Crystal & Space group & System & Functional & Remark & E$_{surf}$ [J/m^2] \\
\hline
(10$\bar{1}$1)-oriented hexagonal ThPt$_3$B$_2$ surface & P6/mmm & - & r2SCAN+rVV10 & - & 0.75 \\
(010)-oriented orthorhombic Ti$_3$Ir$_9$Pt$_6$H$_2$ surface & C222 & different surface termination & r2SCAN & - & 0.85 \\
(103)-oriented tetragonal CsPd$_2$BiSb surface & I4mm & - & PBE & perhaps lowered by a distortion & 0.24 \\
(10$\bar{1}$1)-oriented rhombohedral KCoS$_2$ surface & R$\bar{3}$m & spin-restricted & r2SCAN+rVV10 & - & 0.64 \\